Calculated properties

Al4Se3S3 [P1]; PET-OMAD-S+D3(BJ) (machine-learned potential); ΔH_f: -0.93 eV atom⁻¹